## Al3Pt4Sc (R-3m)
hybrid DFT (HSE06) results
remark: doubtful: it includes the strain energy of another functional's geometry
formation enthalpy: -1.2 eV per atom

## Ti2ScSb (Cmcm)
DFT (PBEsol) results
formation enthalpy: -0.6 eV per atom

## Zn2Cd3Te3Se2 (Cm)
DFT (PBEsol) results
formation enthalpy: -0.5 eV per atom

## FeTa2S6 (C2/m), sheet, 1 layer
r²SCAN+rVV10 results
formation enthalpy: -0.9 eV per atom

## WPtAu (P4/nmm)
BLYP results
remark: doubtful: it includes the strain energy of another functional's geometry
formation enthalpy: -0.1 eV per atom

## Al2MoCr3V6 (I4mm)
SevenNet-l3i5 (machine-learned potential) results
formation enthalpy: -0.1 eV per atom

## Cu7Ni2 (P-31m)
DFT (r2SCAN) results
formation enthalpy: 0.0 eV per atom

## Nb3C2 (P4/mbm)
RPA@r²SCAN results
formation enthalpy: -0.3 eV per atom

## NbTaIn2N4 (P-6m2)
DFT (PBEsol) results
formation enthalpy: -0.5 eV per atom

## RbAg3Br6 (P1)
DFT (r2SCAN) results
formation enthalpy: -0.8 eV per atom

## InSiTe3 (C2/m)
r²SCAN+D3(BJ)+SOC results
remark: doubtful: it includes the strain energy of another functional's geometry
formation enthalpy: -0.3 eV per atom

## AlGeS3 (P-31m)
r²SCAN+D3(BJ) results
formation enthalpy: -0.8 eV per atom

## AgScTe2 (R3m)
r²SCAN+rVV10+SOC results
remark: doubtful: it includes the strain energy of another functional's geometry
formation enthalpy: -0.9 eV per atom

## InCsBr3 (Fm-3m)
r²SCAN+rVV10 results
formation enthalpy: -1.6 eV per atom

## ordered Ir2Si0.25Ge0.75 (Pm)
DFT (PBEsol) results
formation enthalpy: -0.2 eV per atom

## η-AuSn4 (Ccce)
DFT (PBEsol) results
formation enthalpy: -0.1 eV per atom
expt.: AuSn4 (phase not stated): formation enthalpy = -9.25 kcal/mol, or -0.0802 eV/atom (298.15 K)

## AuPt2 (I4/mmm)
DFT (r2SCAN) results
formation enthalpy: 0.1 eV per atom

## BiScO3 (Pnma)
DFT (r2SCAN) results
formation enthalpy: -2.5 eV per atom

## Y2Te3 (Fddd)
WC results
remark: doubtful: it includes the strain energy of another functional's geometry
formation enthalpy: -1.4 eV per atom

## In2Y7Se3 (C2/m)
DFT (r2SCAN) results
formation enthalpy: -1.1 eV per atom

## Sn3ZnPb4Se4Te4 (C2/m)
DFT (PBEsol) results
formation enthalpy: -0.3 eV per atom

## In2Sc3Lu3O (Fmm2)
DFT (r2SCAN) results
formation enthalpy: -1.0 eV per atom

## Al2NbZr3C2 (P3m1)
hybrid DFT (HSE06) results
remark: doubtful: it includes the strain energy of another functional's geometry
formation enthalpy: -0.8 eV per atom

## Au2In3Sb2P3 (Cm)
DFT (r2SCAN) results
formation enthalpy: 0.0 eV per atom

## Ga2GeO5 (Pnnm)
DFT-LDA results
remark: doubtful: it includes the strain energy of another functional's geometry
formation enthalpy: -2.0 eV per atom

## SnZrHf (Pnma)
optB88-vdW results
remark: doubtful: it includes the strain energy of another functional's geometry
formation enthalpy: -0.3 eV per atom

## Al6AsP5 (R3)
DFT (r2SCAN) results
formation enthalpy: -0.7 eV per atom

## Ga10PdSr2 (I4/mmm)
hybrid DFT (HSE06) results
remark: doubtful: it includes the strain energy of another functional's geometry
formation enthalpy: -0.5 eV per atom

## BiSbSe3 (Pmn2_1), nanosheet, 1 layer
PET-OMat-S+D3(BJ) (machine-learned potential) results
formation enthalpy: -0.2 eV per atom

## WCo3Al2 (P4/mmm)
DFT-LDA results
remark: doubtful: it includes the strain energy of another functional's geometry
formation enthalpy: -0.5 eV per atom

## NbCr6Ge6 (P6/mmm)
MACE-MPA-0 (machine-learned potential) results
formation enthalpy: -0.1 eV per atom

## ReWSe4, nanosheet
DFT (PBEsol) results
formation enthalpy: -0.4 eV per atom